Relaxed structures from a DFT study of a Ge vacancy near the interface of SiO2 on Ge(001)

They can include metastable forms and reference structures, such as a clean host or a free molecule. Learned potentials proposed many of the starting structures, and made any amorphous part.

A periodic cell (Ge191H8O142Si60), relaxed in HSE06:
401
Lattice="11.3532 11.3532 0 -11.3532 11.3532 0 -0.0758 -0.4005 28.642" pbc="T T T"
O -0.026 5.672 0.388
O -5.732 11.162 0.378
O 5.629 11.174 0.389
O -0.028 17.016 0.367
Ge -1.506 10.083 0.624
Ge 9.844 10.084 0.619
Ge -4.442 6.874 0.802
Ge -4.454 18.239 0.817
Ge -1.077 4.353 0.905
Ge -1.099 15.708 0.875
Ge 6.693 12.434 1.02
Ge -4.696 12.454 0.986
Ge 3.654 3.665 1.062
Ge 1.142 6.767 1.126
Ge -6.855 10.002 1.076
Ge 4.515 10.013 1.104
Ge -9.352 13.181 1.124
Ge 2.004 13.179 1.118
Ge 3.66 15.014 1.058
Ge 1.134 18.111 1.119
Ge -2.927 16.823 2.149
Ge -2.915 5.473 2.153
Ge -0.176 8.549 2.156
Ge -2.921 11.26 2.228
Ge -0.184 19.896 2.152
Ge 0.052 2.707 2.32
Ge 8.443 11.236 2.258
Ge 0.044 14.063 2.299
Ge 2.719 5.45 2.426
Ge -5.714 8.299 2.36
Ge 5.648 8.311 2.385
Ge -8.51 11.262 2.385
Ge 2.847 11.268 2.391
Ge -5.891 14.049 2.375
Ge 5.477 14.05 2.368
Ge 2.717 16.795 2.424
Ge -1.534 7.005 3.592
Ge -1.544 18.355 3.591
Ge 4.178 6.909 3.747
Ge -4.25 9.76 3.713
Ge 1.325 9.81 3.658
Ge 7.11 9.753 3.742
Ge -1.471 12.648 3.652
Ge 9.888 12.642 3.662
Ge -4.329 15.45 3.652
Ge 7.032 15.452 3.654
Ge 4.177 18.256 3.745
Ge 1.318 21.16 3.655
Ge 1.325 4.1 3.885
Ge -7.133 12.594 3.889
Ge 4.23 12.596 3.889
Ge 1.32 15.445 3.883
Ge -0.136 5.595 5.124
Ge -2.874 8.342 5.15
Ge 2.73 8.364 5.106
Ge -0.065 11.215 5.111
Ge -2.905 14.044 5.094
Ge 8.454 14.041 5.099
Ge 5.634 16.849 5.138
Ge -5.724 16.853 5.134
Ge -0.142 16.946 5.121
Ge 2.728 19.718 5.1
Ge -0.067 22.567 5.118
Ge -5.684 11.149 5.186
Ge 5.669 11.149 5.199
Ge -8.583 14.022 5.249
Ge -2.873 19.686 5.166
Ge 2.776 14.012 5.254
Ge -1.513 4.131 6.537
Ge -7.179 9.748 6.543
Ge -1.524 15.487 6.537
Ge -4.314 6.926 6.556
Ge 1.331 6.951 6.562
Ge 4.176 9.742 6.554
Ge -1.447 9.766 6.554
Ge -10.022 12.597 6.596
Ge -4.283 12.609 6.563
Ge 1.335 12.583 6.605
Ge 7.077 12.605 6.571
Ge 4.229 15.44 6.605
Ge -7.132 15.451 6.596
Ge -4.326 18.277 6.562
Ge 1.321 18.31 6.557
Ge -1.457 21.124 6.561
Ge -0.084 2.705 7.963
Ge -2.911 5.508 8.001
Ge 2.766 5.515 7.979
Ge -5.76 8.329 7.955
Ge 5.587 8.322 7.976
Ge -0.055 8.352 8.023
Ge 2.762 11.143 8.007
Ge -8.589 11.17 7.983
Ge -2.874 11.18 7.967
Ge 8.47 11.178 7.992
Ge -5.725 14.012 8.002
Ge 5.653 14.004 8.02
Ge -0.088 14.056 7.951
Ge -2.929 16.864 8.003
Ge 2.766 16.873 7.963
Ge -0.064 19.72 8.021
Ge -4.331 9.757 9.35
Ge 1.366 4.075 9.407
Ge -1.479 6.909 9.433
Ge 4.185 6.911 9.417
Ge 7.009 9.747 9.382
Ge -7.165 12.583 9.402
Ge -1.476 12.623 9.371
Ge 4.204 12.559 9.406
Ge 9.876 12.628 9.383
Ge -4.326 15.438 9.434
Ge 1.353 15.438 9.386
Ge 7.062 15.439 9.449
Ge -1.505 18.28 9.423
Ge 4.184 18.276 9.387
Ge 1.356 21.138 9.437
Ge 1.367 9.734 9.475
Ge -0.069 -0.102 10.825
Ge -2.939 8.347 10.797
Ge 8.405 8.349 10.837
Ge -5.733 11.152 10.798
Ge -0.075 11.222 10.81
Ge -8.587 13.986 10.846
Ge -2.9 13.995 10.816
Ge 2.786 13.998 10.797
Ge -0.057 16.856 10.82
Ge 5.601 16.86 10.817
Ge 2.792 19.704 10.809
Ge -0.043 5.473 10.853
Ge 5.579 5.482 10.852
Ge 2.787 8.279 10.896
Ge 5.599 11.123 10.851
Ge 8.494 14.002 10.862
Ge -4.361 6.946 12.242
Ge -7.146 9.754 12.236
Ge -1.539 9.813 12.174
Ge 9.819 9.838 12.184
Ge -4.319 12.569 12.217
Ge 1.384 12.587 12.243
Ge 7.028 12.569 12.22
Ge -1.452 15.378 12.226
Ge 4.201 15.41 12.215
Ge 1.362 18.303 12.206
Ge -1.394 4.02 12.313
Ge 1.39 6.827 12.324
Ge 6.977 6.92 12.274
Ge 4.202 9.692 12.331
Ge -9.98 12.573 12.321
Ge -7.126 15.356 12.274
Ge -0.083 8.412 13.509
Ge -0.074 19.812 13.529
Ge -2.917 5.469 13.56
Ge 5.62 13.966 13.636
Ge -2.896 16.827 13.588
Ge 2.789 16.85 13.591
Ge -5.767 8.366 13.712
Ge -2.969 11.15 13.686
Ge 2.746 11.134 13.704
Ge -8.47 11.201 13.694
Ge 8.402 11.186 13.695
Ge -5.824 13.812 13.696
Ge -0.019 13.983 13.69
Ge 2.773 5.275 13.782
Ge 5.58 8.26 13.831
Ge 0.001 2.607 13.865
Ge -1.512 6.976 14.835
Ge -4.122 15.136 14.913
Ge -1.458 18.307 14.866
Ge -4.296 4.057 15.005
Ge -9.937 9.754 15.03
Ge 1.325 9.679 15.093
Ge -1.407 12.463 15.066
Ge 4.154 12.586 15.075
Ge 1.328 15.533 15.07
Ge 4.119 18.29 15.081
Ge 4.005 6.833 15.192
Ge -4.458 9.838 15.187
Ge 7.016 9.752 15.164
Ge 9.805 12.571 15.181
Ge -7.566 12.91 15.237
Ge 1.319 4.049 15.498
Ge 0.376 17.507 16.212
Ge 0.256 6.16 16.272
Ge -2.738 8.475 16.302
Ge -2.341 14.254 16.331
Ge 3.01 14.325 16.345
Ge 5.446 16.655 16.328
Ge 2.224 19.203 16.332
Ge -2.589 19.861 16.348
Ge -2.596 3.038 16.426
Ge 2.14 7.815 16.401
Ge -6.017 11.403 16.415
Ge -0.234 22.275 16.428
Ge -0.33 10.795 16.501
Ge 5.572 11.217 16.507
H -1.311 15.372 16.485
H -1.475 4.077 16.562
O 4.714 5.837 16.555
O -1.185 20.825 16.691
O 4.219 15.504 16.841
Ge -5.154 16.34 16.754
O -1.458 9.512 16.912
O 1.951 3.234 17.035
O -4.841 12.531 17.182
O 6.637 12.323 17.377
O -0.526 17.369 17.748
O -5.06 5.73 17.833
O -0.67 6.125 17.808
O -3.216 7.654 17.782
H 2.48 8.197 17.837
O 4.667 10.333 17.761
O -6.819 10.575 17.805
H 2.524 19.527 17.794
O 2.416 13.748 17.916
O -4.157 17.185 17.883
O -5.775 8.183 18.039
O -2.832 13.94 18.012
O -2.951 19.441 18.018
O -0.001 -0.03 18.141
O -3.077 2.789 18.117
O 0.007 11.298 18.171
O 5.775 8 18.314
Si -4.585 7.149 18.448
Si -4.297 13.406 18.405
Si 2.194 3.731 18.56
Si 7.186 7.273 18.646
Si 6.992 13.303 18.613
O -5.231 14.767 18.59
O 1.495 5.163 18.7
O 3.746 3.996 18.939
Si -6.223 9.503 18.855
O 1.128 15.824 18.891
Si 5.198 9.374 18.95
O 5.751 14.247 18.988
Si 0.123 5.853 19.182
O 8.926 10.645 19.183
O -2.436 10.994 19.232
Si 2.234 14.704 19.204
Si 0.045 16.968 19.199
Si 10.525 10.788 19.424
Si -0.839 10.95 19.508
O -4.896 10.079 19.552
O 3.573 15.515 19.583
O 1.649 2.743 19.743
O 6.411 10.035 19.768
O -4.351 12.624 19.807
Si -6.24 15.335 19.761
O 0.609 7.218 19.86
O 3.994 9.032 19.947
O 0.721 18.279 19.869
O -0.339 20.695 19.939
O -7.268 9.029 19.978
O 7.295 12.488 19.966
O -4.355 7.146 20.066
O -0.543 9.501 20.142
Si -3.805 11.115 20.071
Si 5.011 15.075 20.136
O -1.136 16.381 20.118
O -0.737 4.91 20.151
O 5.57 5.448 20.247
Si 7.673 10.938 20.158
O -3.939 18.504 20.256
O 1.826 13.802 20.483
O -0.625 0.539 20.575
O -0.438 12.019 20.641
O 5.772 16.387 20.585
Si 0.467 19.6 20.767
Si 0.372 8.431 20.875
O -6.233 14.493 21.128
O -1.926 2.805 21.213
Si -4.456 5.974 21.183
O -1.913 14.065 21.228
Si -4.54 17.307 21.172
O 1.859 20.276 21.243
Si 1.659 3.051 21.347
Si -1.684 4.4 21.348
O -3.064 5.189 21.257
Si -7.952 8.46 21.314
Si 3.324 8.57 21.33
O 1.791 9.083 21.315
Si -1.907 15.674 21.336
O -3.447 16.136 21.306
O 3.304 6.948 21.413
O 3.385 18.185 21.413
O 1.74 4.684 21.488
O 4.822 14.24 21.509
O -3.561 10.825 21.628
Si -0.945 1.61 21.715
O 8.025 10.683 21.707
Si -0.936 12.934 21.855
O 1.686 15.988 21.86
Si 1.629 14.348 21.995
O 0.434 2.343 22.093
O -0.28 19.101 22.119
O -0.315 7.788 22.196
O -8.431 13.817 22.159
Si 2.651 5.762 22.301
Si 2.703 17.129 22.449
Si -7.105 14.665 22.497
O -7.195 9.082 22.599
O 4.145 9.209 22.569
O 0.294 13.682 22.57
O -4.873 6.424 22.691
O 6.352 6.375 22.67
O -1.147 16.052 22.713
O -0.961 4.673 22.777
O 3.86 4.844 22.872
Si 4.205 14.685 22.94
O -1.678 12.038 22.979
O 9.761 12.182 22.983
O 2.78 13.927 23.038
Si -3.185 11.48 23.053
Si 8.299 11.492 23.082
O 3.914 16.276 23.115
O -4.165 12.727 23.332
O 7.231 12.683 23.294
O 1.734 6.499 23.407
O -6.482 11.504 23.429
O 4.852 11.633 23.474
O 1.813 18.025 23.462
Si 0.402 7.416 23.602
Si 0.391 18.811 23.568
O -6.316 14.099 23.76
Si -6.997 10.043 23.88
Si 4.377 10.144 23.87
Si -5.599 12.694 24.06
Si 5.859 12.708 24.135
O 5.217 14.185 24.069
Si -1.402 5.2 24.235
O -2.986 5.404 24.159
Si -4.276 6.348 24.203
O -3.399 10.382 24.208
Si -1.485 16.583 24.194
O -3.066 16.821 24.16
Si -4.352 17.763 24.169
O 0.769 8.831 24.261
O 8.104 10.443 24.294
O 0.646 20.242 24.256
O 7.509 7.906 24.434
O -0.632 17.929 24.448
O -0.627 6.589 24.524
O -3.819 7.837 24.586
O -8.422 10.249 24.598
O 2.973 10.289 24.638
O 5.571 9.558 24.802
O -5.844 9.459 24.866
Si 7.162 9.356 25.034
Si -4.243 9.307 25.068
Si -9.686 9.547 25.303
Si 1.733 9.536 25.326
O -1.114 4.171 25.45
O -5.196 5.74 25.41
O 6.094 5.873 25.416
O -1.207 15.546 25.407
O 6.137 12.4 25.704
O -5.395 12.513 25.656
O -3.142 13.855 26.039
O 8.321 13.811 26.063
O -10.523 10.61 26.198
O 0.845 10.57 26.205
O 2.26 19.72 26.236
O 2.346 8.367 26.256
Si -2.14 3.697 26.611
H -1.789 7.858 26.634
O -3.778 9.435 26.622
O 7.569 9.363 26.607
Si -2.225 15.08 26.581
H -1.782 19.168 26.646
Si 6.89 13.407 26.724
Si -4.596 13.488 26.672
O -5.436 14.888 26.745
Si -4.811 4.973 26.805
O 6.022 14.787 26.831
Si -4.877 16.411 26.786
O -3.251 16.31 26.943
O -3.183 4.914 26.966
Si 8.619 8.524 27.526
Si -2.742 8.551 27.523
Si 0.843 10.845 27.803
Si -10.528 10.864 27.8
Si 2.439 19.694 27.833
Si 2.476 8.332 27.857
O -1.49 14.604 27.928
O -1.419 3.221 27.964
O -5.425 5.706 28.117
O 5.889 5.764 28.124
O -9.679 12.203 28.092
O 1.686 12.19 28.088
O -4.339 12.848 28.113
O 7.174 12.767 28.159
H 3.926 3.607 28.263
O -7.412 8.725 28.257
O 3.972 8.702 28.304
H 3.926 14.959 28.258
O 2.006 6.891 28.366
O 1.998 18.253 28.366
O -3.483 7.556 28.532
O -9.873 9.512 28.463
O 1.509 9.503 28.475
O -0.583 10.993 28.54
O 10.754 11.007 28.543
O -3.456 18.902 28.569

A periodic cell (Ge191H8O142Si60, charge -1, net moment 1 μB), relaxed in HSE06:
401
Lattice="11.3532 11.3532 0 -11.3532 11.3532 0 -0.0758 -0.4005 28.642" pbc="T T T"
O -0.021 5.681 0.387
O -5.724 11.167 0.373
O 5.639 11.188 0.38
O -0.018 17.013 0.37
Ge -1.498 10.088 0.613
Ge 9.851 10.079 0.647
Ge -4.437 6.868 0.811
Ge -4.439 18.228 0.802
Ge -1.072 4.361 0.902
Ge -1.088 15.703 0.877
Ge 6.704 12.441 1.023
Ge -4.687 12.453 0.993
Ge 3.656 3.664 1.056
Ge 1.147 6.77 1.138
Ge -6.851 10.007 1.066
Ge 4.525 10.023 1.088
Ge -9.351 13.18 1.12
Ge 2.014 13.182 1.123
Ge 3.668 15.017 1.062
Ge 1.139 18.104 1.139
Ge -2.92 16.819 2.146
Ge -2.916 5.463 2.156
Ge -0.177 8.553 2.154
Ge -2.916 11.252 2.226
Ge -0.177 19.892 2.167
Ge 0.055 2.71 2.314
Ge 8.445 11.24 2.268
Ge 0.052 14.058 2.3
Ge 2.722 5.445 2.428
Ge -5.716 8.3 2.351
Ge 5.655 8.311 2.362
Ge -8.505 11.263 2.382
Ge 2.855 11.266 2.387
Ge -5.889 14.05 2.372
Ge 5.482 14.051 2.37
Ge 2.722 16.789 2.437
Ge -1.535 7.006 3.587
Ge -1.467 12.642 3.648
Ge -4.326 15.45 3.648
Ge -1.543 18.352 3.594
Ge 4.184 6.913 3.734
Ge -4.249 9.754 3.707
Ge 1.328 9.811 3.653
Ge 7.106 9.752 3.737
Ge 9.891 12.65 3.663
Ge 7.036 15.449 3.659
Ge 4.184 18.259 3.744
Ge 1.327 21.162 3.657
Ge 1.326 4.099 3.884
Ge -7.132 12.595 3.887
Ge 4.233 12.596 3.886
Ge 1.326 15.433 3.887
Ge -0.136 5.597 5.12
Ge -2.873 8.339 5.146
Ge 2.732 8.364 5.098
Ge -0.062 11.212 5.109
Ge -2.902 14.041 5.086
Ge 8.457 14.044 5.102
Ge -5.723 16.857 5.125
Ge -0.136 16.938 5.112
Ge 5.643 16.854 5.137
Ge 2.735 19.718 5.098
Ge -0.064 22.571 5.113
Ge -5.68 11.147 5.178
Ge 5.668 11.151 5.195
Ge -8.583 14.022 5.247
Ge -2.878 19.688 5.161
Ge 2.783 14.007 5.259
Ge -1.511 4.137 6.538
Ge -7.172 9.749 6.539
Ge 4.17 9.747 6.548
Ge -1.446 9.762 6.55
Ge -1.522 15.488 6.526
Ge 1.328 18.301 6.541
Ge -4.305 6.925 6.561
Ge 1.331 6.953 6.556
Ge -10.023 12.6 6.595
Ge -4.279 12.605 6.554
Ge 1.335 12.58 6.604
Ge 7.075 12.609 6.566
Ge 4.237 15.445 6.599
Ge -7.132 15.456 6.587
Ge -4.332 18.282 6.557
Ge -1.459 21.129 6.55
Ge -0.088 14.057 7.941
Ge -0.084 2.709 7.961
Ge -2.9 5.513 8.012
Ge 2.765 5.519 7.973
Ge -5.753 8.329 7.953
Ge 5.577 8.329 7.968
Ge -0.056 8.35 8.023
Ge 2.757 11.14 8.009
Ge -8.587 11.17 7.973
Ge -2.873 11.177 7.962
Ge 8.466 11.184 7.983
Ge -5.721 14.012 7.984
Ge 5.66 14.018 8.017
Ge -2.928 16.866 7.985
Ge 2.772 16.873 7.957
Ge -0.066 19.707 7.989
Ge 1.367 4.078 9.404
Ge 4.171 6.925 9.411
Ge -4.327 9.755 9.351
Ge 7.003 9.755 9.368
Ge -7.162 12.588 9.386
Ge -1.477 12.626 9.359
Ge 4.198 12.579 9.386
Ge 9.867 12.635 9.375
Ge -4.323 15.441 9.408
Ge 1.35 15.444 9.372
Ge -1.509 18.287 9.402
Ge 4.194 18.273 9.383
Ge 1.354 21.114 9.398
Ge -1.464 6.906 9.452
Ge 1.358 9.732 9.481
Ge 7.075 15.442 9.46
Ge 5.585 5.493 10.811
Ge -2.932 8.351 10.805
Ge 8.396 8.351 10.818
Ge 5.594 11.149 10.82
Ge -5.736 11.158 10.786
Ge -0.082 11.231 10.807
Ge 11.267 11.206 10.766
Ge -8.584 13.986 10.83
Ge -2.902 14 10.795
Ge 2.775 14.007 10.787
Ge -0.07 16.859 10.798
Ge 5.611 16.869 10.826
Ge 2.788 19.698 10.79
Ge -2.838 2.665 10.883
Ge -0.02 5.47 10.88
Ge 2.767 8.276 10.911
Ge 6.98 6.916 12.248
Ge -7.144 9.741 12.215
Ge -1.538 9.823 12.182
Ge 9.798 9.842 12.173
Ge -9.996 12.511 12.229
Ge -4.324 12.577 12.195
Ge 1.367 12.606 12.241
Ge 7.025 12.578 12.205
Ge -7.117 15.38 12.232
Ge -1.472 15.397 12.204
Ge 4.192 15.418 12.204
Ge 1.351 18.303 12.182
Ge -4.334 6.94 12.263
Ge 4.186 9.737 12.286
Ge -1.339 3.999 12.356
Ge 1.405 6.809 12.383
Ge -0.092 8.424 13.529
Ge -0.094 19.801 13.502
Ge -2.876 5.469 13.591
Ge -8.518 11.163 13.647
Ge -5.759 13.9 13.649
Ge 5.613 13.973 13.618
Ge -2.944 16.787 13.58
Ge 2.771 16.854 13.575
Ge 5.562 8.299 13.742
Ge -5.77 8.378 13.709
Ge -2.981 11.181 13.675
Ge 2.738 11.157 13.691
Ge 8.384 11.2 13.696
Ge -0.052 14.004 13.672
Ge 0.076 2.498 13.829
Ge 2.884 5.296 13.82
Ge -1.484 18.285 14.811
Ge -1.591 7.079 14.881
Ge -4.305 4.055 14.987
Ge -9.988 9.748 15.025
Ge -4.327 15.341 15.029
Ge 1.328 9.709 15.098
Ge 6.976 9.743 15.122
Ge -1.492 12.563 15.061
Ge 4.151 12.603 15.069
Ge -7.557 12.935 15.062
Ge 1.306 15.537 15.055
Ge 4.096 18.304 15.058
Ge 4.183 6.838 15.215
Ge -4.547 9.944 15.175
Ge 9.793 12.591 15.176
Ge 1.762 3.588 15.404
O 0.452 4.714 15.905
Ge 0.344 17.508 16.189
Ge -2.843 8.581 16.301
Ge -2.515 14.338 16.335
Ge 3 14.343 16.334
Ge 5.429 16.665 16.285
Ge 2.195 19.198 16.311
Ge -2.65 19.809 16.282
Ge -2.617 3.071 16.439
Ge 0.193 6.387 16.359
Ge 2.245 7.835 16.364
Ge 11.033 10.882 16.419
Ge -0.375 10.865 16.457
Ge 5.546 11.201 16.5
Ge -6.101 11.501 16.482
H -1.438 15.418 16.49
H -1.54 4.124 16.629
Ge -5.811 16.569 16.553
O -1.282 20.8 16.719
O -1.484 9.554 16.846
O 4.2 15.531 16.831
O 2.16 3.025 17.128
O -4.948 12.559 17.319
O 6.692 12.23 17.364
O -4.612 17.174 17.736
O -0.525 17.371 17.743
O -5.079 5.747 17.788
O -3.304 7.742 17.784
H 2.519 8.251 17.809
O 4.6 10.418 17.796
O -6.894 10.596 17.824
H 2.493 19.523 17.774
O 2.429 13.794 17.921
O -3.07 19.267 17.896
O -0.576 6.343 17.965
O -5.883 8.18 18.01
O -2.806 13.821 18.013
O -0.065 -0.064 18.129
O -0.05 11.343 18.138
O 8.203 14.151 18.113
O 5.654 8.073 18.26
Si -4.665 7.176 18.418
Si 7 7.202 18.529
Si -4.256 13.354 18.538
Si 2.296 3.643 18.608
Si 6.974 13.236 18.597
O 1.542 5.062 18.65
Si -6.293 9.501 18.849
O -5.081 14.668 18.944
O 1.198 15.904 18.899
O 3.834 3.967 18.992
Si 5.122 9.425 18.962
O 5.653 14.075 18.966
Si 0.259 5.83 19.238
O 8.879 10.526 19.205
Si 2.27 14.751 19.208
Si 0.063 17 19.192
O -2.417 10.712 19.282
Si 10.466 10.791 19.427
Si -0.818 10.865 19.478
O -4.945 10.015 19.554
O 3.626 15.529 19.627
O 1.756 2.693 19.829
O 6.344 10.047 19.796
O -4.192 12.481 19.889
Si -6.204 15.268 19.903
O 0.7 18.334 19.857
O -4.5 7.136 20.043
O 0.836 7.098 20.042
O -7.337 9.037 19.979
O 3.944 9.048 19.981
O -0.324 9.428 20.008
O 7.341 12.461 19.96
O -0.329 20.762 20.03
O 7.311 7.109 20.135
Si -3.776 10.943 20.11
Si 5.045 14.979 20.139
O -1.092 16.383 20.123
O -0.631 4.849 20.15
Si 7.642 10.896 20.173
O 5.517 5.397 20.408
O -0.764 0.633 20.498
O 1.823 13.828 20.462
O 6.007 16.168 20.545
O -0.503 11.945 20.632
Si 0.452 19.618 20.805
Si 0.47 8.395 20.91
Si -4.419 5.951 21.144
O -2.913 5.415 21.223
O -1.908 14.075 21.196
Si -4.541 17.325 21.178
O -2.007 2.897 21.259
Si -1.633 4.471 21.347
Si -7.966 8.445 21.33
O -6.336 14.445 21.282
Si -1.885 15.682 21.331
O -3.405 16.194 21.324
O 1.844 20.259 21.323
Si 1.664 3.047 21.414
Si 3.372 8.562 21.399
O 3.382 18.165 21.398
O 1.796 4.682 21.508
O 3.381 6.943 21.511
O 1.838 9.064 21.468
O 4.804 14.183 21.526
Si -1.025 1.67 21.684
O -3.574 10.651 21.68
O 7.975 10.658 21.732
Si -0.972 12.909 21.819
O 1.659 15.981 21.868
Si 1.604 14.337 21.983
O 0.368 2.371 22.061
O -0.301 19.071 22.137
O -0.352 7.849 22.199
Si 2.662 5.769 22.361
O -8.522 13.824 22.369
Si 2.694 17.115 22.437
O 0.279 13.632 22.531
O -7.182 9.051 22.607
O 4.237 9.21 22.6
O -4.9 6.345 22.652
O 6.417 6.452 22.682
Si -7.171 14.658 22.653
O -1.125 16.023 22.722
O -0.909 4.723 22.782
O 9.722 12.201 22.948
Si 4.182 14.661 22.942
O 3.821 4.847 23.029
O -1.73 12.034 22.95
O 2.748 13.92 23.039
Si -3.215 11.424 23.053
Si 8.274 11.495 23.084
O 3.908 16.257 23.091
O -4.216 12.666 23.295
O 7.207 12.687 23.306
O 1.682 6.522 23.405
O -6.523 11.483 23.467
O 4.839 11.637 23.523
O 1.825 18.023 23.459
Si 0.36 7.45 23.603
Si 0.392 18.789 23.577
Si -7.007 10.008 23.894
Si 4.405 10.136 23.91
O -6.343 14.073 23.886
O -2.993 5.374 24.13
Si -5.615 12.657 24.09
O 5.186 14.186 24.091
Si -1.401 5.223 24.231
Si -4.286 6.318 24.158
Si 5.847 12.718 24.163
Si -1.464 16.554 24.2
O -3.039 16.821 24.173
Si -4.313 17.781 24.187
O 0.734 8.854 24.281
O -3.396 10.379 24.267
O 8.116 10.462 24.314
O 0.623 20.222 24.269
O -0.675 6.635 24.532
O -3.833 7.817 24.509
O 7.551 7.914 24.508
O -0.605 17.892 24.47
O -8.434 10.198 24.611
O 2.985 10.25 24.651
O -5.85 9.426 24.876
O 5.598 9.571 24.856
Si -4.248 9.266 25.066
Si 7.191 9.374 25.074
Si -9.706 9.518 25.317
Si 1.725 9.531 25.334
O -1.103 4.196 25.446
O -5.196 5.733 25.387
O 6.122 5.864 25.417
O -1.188 15.512 25.407
O 6.142 12.419 25.73
O -5.352 12.456 25.678
O -3.116 13.823 26.041
O 8.328 13.833 26.062
O -10.533 10.59 26.209
O 0.86 10.585 26.212
O 2.314 8.349 26.264
O 2.227 19.686 26.253
Si -2.131 3.72 26.604
H -1.779 7.804 26.649
O -3.797 9.335 26.627
O 7.608 9.407 26.645
Si -2.205 15.053 26.583
H -1.737 19.213 26.648
Si 6.906 13.427 26.739
Si -4.57 13.462 26.676
O -5.412 14.862 26.732
Si -4.801 4.992 26.792
O 6.037 14.807 26.85
Si -4.857 16.387 26.779
O -3.232 16.28 26.944
O -3.172 4.941 26.951
Si -2.723 8.512 27.534
Si 8.648 8.532 27.54
Si -10.531 10.852 27.81
Si 0.853 10.854 27.809
Si 2.438 19.687 27.846
Si 2.476 8.336 27.861
O -1.466 14.587 27.932
O -1.413 3.24 27.957
O 5.903 5.731 28.121
O -5.411 5.755 28.089
O -9.678 12.192 28.091
O 1.701 12.195 28.091
O -4.309 12.848 28.129
O -7.412 8.745 28.238
O 7.199 12.789 28.174
H 3.927 3.607 28.256
O 3.976 8.73 28.277
H 3.933 14.968 28.262
O 2.034 6.897 28.395
O 2.029 18.246 28.403
O -9.879 9.501 28.476
O 1.508 9.506 28.481
O -0.574 11.006 28.543
O -3.436 18.86 28.524
O -3.416 7.549 28.61
O 10.755 11.003 28.558
